Computed values

1. gas-phase reaction Ga(NEt2)3 → Ga(NHEt)(NEt2)2 + C2H4: PBE0-D3(BJ) magnitude of the transition state's imaginary frequency 896 cm-1, C-H distance in the transition state (breaking bond) 1.721 Å, N-C distance in the transition state (breaking bond) 1.557 Å, N-H distance in the transition state (forming bond) 1.137 Å
2. gas-phase reaction AsH2Ph → AsH + C6H6: PBE0-D3(BJ) magnitude of the transition state's imaginary frequency 293 cm-1, As-H distance in the transition state (breaking bond) 1.982 Å, As-C distance in the transition state (breaking bond) 2.287 Å, C-H distance in the transition state (forming bond) 1.127 Å
3. the gas-phase reaction Zr(OiPr)4 + NH3 → Zr(NH2)(OiPr)3 + iPrOH: PBE0-D3(BJ) magnitude of the transition state's imaginary frequency 666 cm-1, N-H distance in the transition state (breaking bond) 1.388 Å, Zr-O distance in the transition state (breaking bond) 2.277 Å, O-H distance in the transition state (forming bond) 1.123 Å, Zr-N distance in the transition state (forming bond) 2.254 Å
4. the gas-phase reaction Ge(OMe)4 → GeH(OMe)3 + HCHO: PBE0-D3(BJ) magnitude of the transition state's imaginary frequency 535 cm-1, C-H distance in the transition state (breaking bond) 1.429 Å, Ge-O distance in the transition state (breaking bond) 2.234 Å, Ge-H distance in the transition state (forming bond) 1.671 Å
5. gas-phase reaction SiHMe(OEt)2 + H2O → SiH(OH)(OEt)2 + CH4: PBE0-D3(BJ) magnitude of the transition state's imaginary frequency 1234 cm-1, O-H distance in the transition state (breaking bond) 1.260 Å, Si-C distance in the transition state (breaking bond) 2.168 Å, C-H distance in the transition state (forming bond) 1.342 Å, Si-O distance in the transition state (forming bond) 1.864 Å
6. the gas-phase reaction Ga(NEt2) → GaH + EtN=CHMe: PBE0-D3(BJ) magnitude of the transition state's imaginary frequency 175 cm-1, C-H distance in the transition state (breaking bond) 2.021 Å, Ga-N distance in the transition state (breaking bond) 2.255 Å, Ga-H distance in the transition state (forming bond) 1.727 Å
7. gas-phase reaction Pb(OEt)4 → Pb(OH)(OEt)3 + C2H4: ωB97M-V magnitude of the transition state's imaginary frequency 1605 cm-1, C-H distance in the transition state (breaking bond) 1.527 Å, O-C distance in the transition state (breaking bond) 1.723 Å, O-H distance in the transition state (forming bond) 1.158 Å
8. the gas-phase reaction B(iPr)3 → BH(iPr)2 + propene: PBE0-D3(BJ) magnitude of the transition state's imaginary frequency 168 cm-1, C-H distance in the transition state (breaking bond) 1.949 Å, B-C distance in the transition state (breaking bond) 1.963 Å, B-H distance in the transition state (forming bond) 1.228 Å
9. the gas-phase reaction SiH3(nPr) → SiH4 + propene: PBE0-D3(BJ) magnitude of the transition state's imaginary frequency 954 cm-1, C-H distance in the transition state (breaking bond) 1.700 Å, Si-C distance in the transition state (breaking bond) 2.125 Å, Si-H distance in the transition state (forming bond) 1.586 Å
10. the gas-phase reaction SiCl3OCH(CH2N(CH3)2)(CH3) → CH3CHCHN(CH3)CH3 + SiCl3OH: PBE0-D3(BJ) magnitude of the transition state's imaginary frequency 1142 cm-1, C-H distance in the transition state (breaking bond) 1.221 Å, C-O distance in the transition state (breaking bond) 2.21 Å, O-H distance in the transition state (forming bond) 1.532 Å
11. the gas-phase reaction Zr(NMe2)4 → ZrH(NMe2)3 + MeN=CH2: PBE0-D3(BJ) magnitude of the transition state's imaginary frequency 132 cm-1, C-H distance in the transition state (breaking bond) 2.177 Å, Zr-N distance in the transition state (breaking bond) 2.504 Å, Zr-H distance in the transition state (forming bond) 1.954 Å
12. the gas-phase reaction SiF3N(CH3)2 → CH3NCH2 + SiHF3: PBE0-D3(BJ) magnitude of the transition state's imaginary frequency 878 cm-1, C-H distance in the transition state (breaking bond) 1.826 Å, Si-N distance in the transition state (breaking bond) 1.812 Å, Si-H distance in the transition state (forming bond) 1.658 Å
13. gas-phase reaction CH3F → CHF + H2: ωB97M-V magnitude of the transition state's imaginary frequency 586 cm-1, shortest C-H distance in the transition state (breaking bond) 1.569 Å, longest C-H distance in the transition state (breaking bond) 1.884 Å, H-H distance in the transition state (forming bond) 0.79 Å
14. gas-phase reaction Ti(NEt2)4 + NH3 → Ti(NH2)(NEt2)3 + HNEt2: PBE0-D3(BJ) magnitude of the transition state's imaginary frequency 1198 cm-1, N-H distance in the transition state (breaking bond) 1.269 Å, Ti-N distance in the transition state (breaking bond) 2.206 Å, N-H distance in the transition state (forming bond) 1.289 Å, Ti-N distance in the transition state (forming bond) 2.239 Å
15. gas-phase reaction PdCp(allyl) + NH3 → PdCp(NH2) + propene: PBE0-D3(BJ) magnitude of the transition state's imaginary frequency 1194 cm-1, N-H distance in the transition state (breaking bond) 1.410 Å, Pd-C distance in the transition state (breaking bond) 3.319 Å, C-H distance in the transition state (forming bond) 1.296 Å, Pd-N distance in the transition state (forming bond) 2.030 Å
16. gas-phase reaction MoO(NMe2)4 → Mo(O)H(NMe2)3 + MeN=CH2: PBE0-D3(BJ) magnitude of the transition state's imaginary frequency 364 cm-1, C-H distance in the transition state (breaking bond) 1.569 Å, Mo-N distance in the transition state (breaking bond) 2.541 Å, Mo-H distance in the transition state (forming bond) 1.784 Å
17. gas-phase reaction TeBr2 + H2O → TeBr(OH) + HBr: PBE0-D3(BJ) magnitude of the transition state's imaginary frequency 474 cm-1, O-H distance in the transition state (breaking bond) 1.353 Å, Te-Br distance in the transition state (breaking bond) 3.122 Å, Br-H distance in the transition state (forming bond) 1.590 Å, Te-O distance in the transition state (forming bond) 2.036 Å
18. gas-phase reaction RuCp2 + H2 → RuCpH + CpH: PBE0-D3(BJ) magnitude of the transition state's imaginary frequency 668 cm-1, H-H distance in the transition state (breaking bond) 1.766 Å, Ru-C distance in the transition state (breaking bond) 2.322 Å, C-H distance in the transition state (forming bond) 1.640 Å, Ru-H distance in the transition state (forming bond) 1.580 Å
19. gas-phase reaction Cd(OMe)2 → CdH(OMe) + HCHO: PBE0-D3(BJ) magnitude of the transition state's imaginary frequency 651 cm-1, C-H distance in the transition state (breaking bond) 1.506 Å, Cd-O distance in the transition state (breaking bond) 2.281 Å, Cd-H distance in the transition state (forming bond) 1.810 Å
20. gas-phase reaction W(NtBu)2(OiPr)2 → W(NtBu)2H(OiPr) + Me2CO: PBE0-D3(BJ) magnitude of the transition state's imaginary frequency 158 cm-1, C-H distance in the transition state (breaking bond) 1.949 Å, W-O distance in the transition state (breaking bond) 2.287 Å, W-H distance in the transition state (forming bond) 1.773 Å
21. gas-phase reaction AsH2(OiPr) → AsH3 + Me2CO: PBE0-D3(BJ) magnitude of the transition state's imaginary frequency 1092 cm-1, C-H distance in the transition state (breaking bond) 1.320 Å, As-O distance in the transition state (breaking bond) 2.137 Å, As-H distance in the transition state (forming bond) 1.730 Å
22. gas-phase reaction HfCp2Me2 + HF → HfCp2MeF + CH4: PBE0-D3(BJ) magnitude of the transition state's imaginary frequency 224 cm-1, F-H distance in the transition state (breaking bond) 1.045 Å, Hf-C distance in the transition state (breaking bond) 2.399 Å, C-H distance in the transition state (forming bond) 1.523 Å, Hf-F distance in the transition state (forming bond) 2.562 Å
23. gas-phase reaction Rh(C5Me5)(cod) + H2 → RhH(cod) + C5Me5H, cod: 1,5-cyclooctadiene: PBE0-D3(BJ) magnitude of the transition state's imaginary frequency 1060 cm-1, H-H distance in the transition state (breaking bond) 1.130 Å, Rh-C distance in the transition state (breaking bond) 2.731 Å, C-H distance in the transition state (forming bond) 1.465 Å, Rh-H distance in the transition state (forming bond) 1.630 Å
24. gas-phase reaction cyclo[C(CH3)CH2CH2CH2CH] → cyclo[C(CH3)CHCH2CHCH] + H2: PBE0-D3(BJ) magnitude of the transition state's imaginary frequency 1339 cm-1, shortest C-H distance in the transition state (breaking bond) 1.573 Å, longest C-H distance in the transition state (breaking bond) 1.581 Å, H-H distance in the transition state (forming bond) 0.96 Å
25. the gas-phase reaction SnMe3(NHiPr) → SnMe3(NH2) + propene: PBE0-D3(BJ) magnitude of the transition state's imaginary frequency 1020 cm-1, C-H distance in the transition state (breaking bond) 1.722 Å, N-C distance in the transition state (breaking bond) 1.556 Å, N-H distance in the transition state (forming bond) 1.144 Å
26. gas-phase reaction AlCl2(NHEt) → AlHCl2 + HN=CHMe: PBE0-D3(BJ) magnitude of the transition state's imaginary frequency 557 cm-1, C-H distance in the transition state (breaking bond) 1.763 Å, Al-N distance in the transition state (breaking bond) 1.909 Å, Al-H distance in the transition state (forming bond) 1.682 Å
27. gas-phase reaction SiF3(NHEt) → SiF3(NH2) + C2H4: PBE0-D3(BJ) magnitude of the transition state's imaginary frequency 2044 cm-1, C-H distance in the transition state (breaking bond) 1.357 Å, N-C distance in the transition state (breaking bond) 2.064 Å, N-H distance in the transition state (forming bond) 1.400 Å
28. the gas-phase reaction V(NEtMe)4 → VH(NEtMe)3 + MeN=CHMe: PBE0-D3(BJ) magnitude of the transition state's imaginary frequency 226 cm-1, C-H distance in the transition state (breaking bond) 1.869 Å, V-N distance in the transition state (breaking bond) 2.424 Å, V-H distance in the transition state (forming bond) 1.725 Å
29. gas-phase reaction Al(Me-amd)(C2H5)2 → AlH(Me-amd)(C2H5) + C2H4, Me-amd: N,N'-dimethylacetamidinate: PBE0-D3(BJ) magnitude of the transition state's imaginary frequency 651 cm-1, C-H distance in the transition state (breaking bond) 1.626 Å, Al-C distance in the transition state (breaking bond) 2.236 Å, Al-H distance in the transition state (forming bond) 1.684 Å
30. gas-phase reaction HfCp2Me2 + NH3 → HfCp2Me(NH2) + CH4: PBE0-D3(BJ) magnitude of the transition state's imaginary frequency 1399 cm-1, N-H distance in the transition state (breaking bond) 1.283 Å, Hf-C distance in the transition state (breaking bond) 2.736 Å, C-H distance in the transition state (forming bond) 1.404 Å, Hf-N distance in the transition state (forming bond) 2.255 Å
31. gas-phase reaction Al(iPr)3 + NH3 → Al(iPr)2(NH2) + C3H8: PBE0-D3(BJ) magnitude of the transition state's imaginary frequency 1427 cm-1, N-H distance in the transition state (breaking bond) 1.304 Å, Al-C distance in the transition state (breaking bond) 2.179 Å, C-H distance in the transition state (forming bond) 1.460 Å, Al-N distance in the transition state (forming bond) 1.931 Å
32. gas-phase reaction InCl2(NHiPr) → InCl2(NH2) + propene: PBE0-D3(BJ) magnitude of the transition state's imaginary frequency 1863 cm-1, C-H distance in the transition state (breaking bond) 1.598 Å, N-C distance in the transition state (breaking bond) 1.535 Å, N-H distance in the transition state (forming bond) 1.193 Å